## ScHCl [R-3m], W substituting for Sc, 1 in 8
rVV10 results
density of states within about 0.4 eV of the Fermi level: 0.391 states/eV per atom

## ordered In₀.₂₅Ga₀.₇₅Te₀.₂₅Se₀.₇₅ [P1, No. 1], As_Se (site 6 of 6), 1 out of 12
rVV10 results
lattice constant a: 4.024 Å
lattice constant b: 6.942 Å
lattice constant c: 16.55 Å
mean distance from the doped site to its 3 nearest neighbours: 2.616 Å
change in volume per atom: -0.766 %

## TaAgCaS₄ [Cmcm, No. 63], Sb_Ca, 1 out of 4
HSE06 results
remark: doubtful: a hybrid seldom loses a moment, so this one has probably kept a false state from its start
calculated widest gap near the Fermi level: 1.877 eV
calculated gap between filled and empty levels: 0.000 eV
net spin moment of the cell: 0.000 μB
largest spin moment on one atom: 0.000 μB

## Mg6IrBi2 [P31m], Co substituting for Ir, 1 in 6
r2SCAN+rVV10 results
density of states within about 0.4 eV of the Fermi level: 0.275 states/eV per atom
spin polarisation near the Fermi level: 0.23 %
largest spin moment on one atom: 1.284 μB

## AlAu₂Ti₅ [I4/mmm, No. 139], (100)-oriented surface, 10.0 Å thick film
optB88-vdW results
work function: 4.24 eV

## Fe5Co6Ge [Immm], neutral Fe vacancy (site 1 of 3), 24-atom cell
PBEsol results
density of states within about 0.4 eV of the Fermi level: 0.676 states/eV per atom
spin polarisation near the Fermi level: -38.51 %
net spin moment of the cell: 42.24 μB
largest spin moment on one atom: 2.790 μB

## Ir₄Sc₅Mg [P4/mmm, No. 123], (101)-oriented surface, 12.3 Å thick film
HSE06 results
remark: doubtful: it includes the strain energy of another functional's geometry
surface energy: 2.11 J/m²

## BiIn₃Ag₂ [Fmm2, No. 42], (110)-oriented surface, 9.9 Å thick film
HSE06 results
calculated band gap: 0.00 eV

## GaPd₄Ba₂Sb₃ [P4̄m2, No. 115], V_Sb⁰ (4-fold site), 30 atoms per supercell, pure elements as reference
r2SCAN results
formation energy: 2.31 eV

## ScCr2Te4 [C2/m]
SevenNet-0 (machine-learned potential) results
shear modulus (Hill average): 21.45 GPa
Young's modulus (Hill average): 54.46 GPa
Poisson's ratio (Hill average): 0.270
longitudinal speed of sound in a polycrystal: 3.387 km/s
transverse speed of sound in a polycrystal: 1.902 km/s
elastic Debye temperature: 211.7 K

## NiSi, (001) slab, thickness ~8 Å, Co replacing the outermost Ni atoms
MGGAC results
density of states within about 0.2 eV of the Fermi level: 0.365 states/eV per atom

## SrSiAs₂O₈ [C2/m, No. 12], (100)-oriented surface, 11.8 Å thick film
r2SCAN+D4 results
surface energy: 2.21 J/m²

## ZrMn₂Ge₂ [I4/mmm, No. 139], (100)-oriented surface, 5.6 Å thick film
r2SCAN results
magnetic moment: 1.45 μB per atom

## Ba₂P₇I [P2₁/m, No. 11]
HSE06 results
calculated widest gap near the Fermi level: 2.527 eV
calculated gap between filled and empty levels: 2.527 eV

## Po₄S₅O₃ [P4̄3m, No. 215]
LDA results
remark: doubtful: it includes the strain energy of another functional's geometry
energy of mixing from PoO2 and PoS2 in the Fm-3m structure: 306.3 meV/atom

## InKO₂ [P6₃/mmc, No. 194], (112̄0)-oriented surface, 6.6 Å thick film
HSE06 results
calculated band gap: 3.29 eV